formula & functional & remark & result \\
\hline
the reaction CH2CH* → CH2C* + H* on Si-terminated tetragonal WSi2(112) & harmonic transition-state theory on r²SCAN+rVV10//rev-vdW-DF2 & the same calculation in rev-vdW-DF2 missed its lab check on barriers; the barrier may be too low, as DFT didn't follow the whole path & log10 k$_{fwd}$ (s⁻¹) at 200 °C 3.1; log10 k$_{fwd}$ (s⁻¹) at 300 °C 4.9; log10 k$_{fwd}$ (s⁻¹) at 400 °C 6.1 \\
reaction CH2NH* → CH2* + NH* on Mo/Si-terminated tetragonal MoSi2(110) & harmonic transition-state theory on rev-vdW-DF2 & this method missed its lab check on barriers & log10 k$_{fwd}$ (s⁻¹) at 200 °C -0.3; log10 k$_{fwd}$ (s⁻¹) at 300 °C 2.2; log10 k$_{fwd}$ (s⁻¹) at 400 °C 4.0; log10 of the site-normalized backward rate constant in s⁻¹ at unit coverages, 300 °C -4.2; log10 γ at 300 °C, γ = reaction probability per gas-surface collision 0.0 \\